orthorhombic NbCoGe [Pnma]
functional: r2SCAN
density: 8.89 g/cm³
energy above competing phases: 93 meV/atom
cohesive energy: 5.43 eV/atom
states at Fermi level: 0.32 per eV per atom

Nb2Mo2C3 [Cmmm]
functional: r2SCAN
density: 8.26 g/cm³
cohesive energy: 7.07 eV/atom
states at Fermi level: 0.424 per eV per atom